Compound, Case, Method, Remark, Result
"SiO₂ (amorphous, 4.1 surface OH per nm²)", "C atom (in C4H11O2Si; bonded to 3 H and O) of the adsorbed product of the step O-Si(nPr)(OMe)2* + H2O → O-Si(nPr)(OH)(OMe)* + MeOH (earlier: Si(nPr)(OMe)3 binds at O-H and loses OMe as MeOH), adsorption density 0.69 nm⁻²", HSE06 ΔSCF on r²SCAN+rVV10 geometries, "its lab check passed, but had no case like this; one small patch, and a learned potential made the glass; the surface is metastable, as it has a lower form; the product may have lower forms", "core-level C 1s binding energy (from the vacuum level of the adsorbate-free surface, calibrated to one measured line) 292.10 eV"
Ru at a Σ = 5 (001) twist boundary in bcc Mo, area per solute atom of 0.99 nm², RPBE, only its sign in r2SCAN was checked against measurements, Rice-Wang change in the work of separation per solute atom (negative if embrittling) (solute left where the cleavage finds it) 0.26 eV
"Te-substituted GaN (P63mc, N-site dopant fraction 2.08%, dopant density 9.2×10²⁰ cm⁻³)", "periodically repeated neutral dopants, lattice constants fixed at the undoped r2SCAN values, no SOC", HSE06 on r²SCAN geometries, this method missed its lab check, calculated change in the band gap (undoped host with as many electrons in jellium) -0.102 eV; rise of the absorption edge (undoped host with as many electrons in jellium) 1.250 eV; optical effective mass (undoped host with as many electrons in jellium) 0.399 m_e; unscreened plasma energy (undoped host with as many electrons in jellium) 1.78 eV
"SiC (4H polytype, (0001) surface, one H bound to each top Si)", "butanethiol adsorbed, 0.98 nm² surface unit cell, gas-phase pressure of 10 Pa", transition-state theory on rev-vdW-DF2//r²SCAN+rVV10, not checked against measurements; on the hexagonally stacked one of this polytype's two terraces, "log10 of the equilibrium fractional coverage by the intact molecule, ignoring reactions (250 °C) -9.5"